Computed values

At the r²SCAN level, Ti5Fe4Cu (space group P4/mmm, tetragonal) shows a D_calc of 6.56 g/cm³. At the r2SCAN+rVV10 level, GaSnBi (space group I4mm, tetragonal) shows a D_calc of 8.68 g/cm³. According to r²SCAN, Mn2Ru (space group Fd-3m, cubic) has a D_calc of 8.83 g/cm³. According to r²SCAN, V3GeCN (space group P-3m1, trigonal) has a D_calc of 6.37 g/cm³. At the r²SCAN level, ordered SrMg2Sn0.5Ge1.5 (space group P-4m2, tetragonal) shows a D_calc of 4.14 g/cm³. At the r²SCAN level, Sr2ZnSnO5 (space group Cmc21, orthorhombic) shows a D_calc of 5.91 g/cm³. At the r2SCAN+rVV10 level, K4ZnBi2 (space group C2221, orthorhombic) shows a D_calc of 3.81 g/cm³. At the r²SCAN level, La2AgAu4Ge3 (space group P-4m2, tetragonal) shows a D_calc of 10.8 g/cm³. At the r²SCAN level, Ti3Pd2Zn2 (space group R-3m, rhombohedral) shows a D_calc of 7.69 g/cm³. At the r²SCAN level, Sc12ZrAl3 (space group P4/mmm, tetragonal) shows a D_calc of 3.28 g/cm³. At the r2SCAN+rVV10 level, BiIn4SnS8 (space group R3m, rhombohedral) (remark: elastically unstable) shows a D_calc of 4.86 g/cm³. According to r²SCAN, CoPd5 (space group Cmmm, orthorhombic) has a D_calc of 11.3 g/cm³. According to r2SCAN+rVV10, C2H7N4NaO2 (space group Pnma, orthorhombic) has a D_calc of 1.70 g/cm³. At the r²SCAN level, Ti6CN (space group C2/m) (remark: elastically unstable) shows a D_calc of 4.57 g/cm³. At the r2SCAN+U level, delafossite CuCoO2 shows a D_calc of 6.54 g/cm³. At the r2SCAN+rVV10 level, K2Au2P2Se6 (space group C2/m) shows a D_calc of 5.24 g/cm³.